Simulation summary

| crystal | symmetry | case | functional | remark | formation energy [eV] |
|---|---|---|---|---|---|
| Sc₂LaNO₂ | P3̄m1 | Cᵢ⁰, 54-atom cell, from the pure elements | DFT-LDA | doubtful: it includes the strain energy of another functional's geometry | 3.59 |
| Zr₃SeTe₅ | P3m1 | V(Zr)⁰ (site 3 of 3), 36-atom cell, from the pure elements | HSE06+D3(BJ) | doubtful: it includes the strain energy of another functional's geometry | 6.27 |
| ZrBi₂CaO₆ | R3 | Oᵢ⁰, 30-atom cell, from the pure elements | r2SCAN meta-GGA | - | 0.69 |
| CuAg₂SiS₄ | I4̄ | Cu(Si)⁰, 32-atom cell, from the pure elements | DFT-LDA | doubtful: it includes the strain energy of another functional's geometry | 2.42 |
| Co₁₂Mo₂TaTi | P6̄m2 | Ta(Mo)⁰, 48-atom cell, from the pure elements | r2SCAN+SOC | doubtful: it includes the strain energy of another functional's geometry | -0.81 |
| Ge15C | P1 | neutral Ge vacancy (site 2 of 15), 32-atom cell, Ge-rich | SOGGA11 | doubtful: it includes the strain energy of another functional's geometry | 2.62 |
| Au₃Pd₁₂Mn | P4/mmm | Pd(Au)⁰ (site 1 of 2), 32-atom cell, from the pure elements | DFT (PBEsol) | - | 0.26 |
| IrRu₂Sc₃ | P4/mmm | Ru(Sc)⁰ (next to 4 Ir and 4 Ru), 24-atom cell, from the pure elements | r2SCAN meta-GGA | doubtful | 2.37 |